First-principles data

At the TASK level, a Si dangling bond (backed by three Si, a model of the Pb1 centre) with Al in place of the Si near the interface of Si$_4$O$_5$N$_2$/Si(001) interface (1.1 Å into the Si from interface 2) (remark: one site in one model; shallow levels aren't counted) shows a charge state of lowest formation energy with E$_F$ at the silicon valence band edge of 2 e and a thermodynamically stable charge state for E$_F$ at the Si CBM of 0.00 e.